First-principles data

DFT (PBE) predicts that the alpha-gallium(001) surface (7.0 Å film) has a mean distance to the closest neighbouring atom of 2.756 Å, a vertical distance between the film's topmost and bottommost nuclei of 4.778 Å and a shortest interatomic contact of 2.727 Å.
DFT (PBE) predicts that the (010) surface of Ga2Te3 in Cc (12.9 Å film) has a mean distance to the closest neighbouring atom of 2.615 Å, a vertical distance between the film's topmost and bottommost nuclei of 11.22 Å and a shortest interatomic contact of 2.556 Å.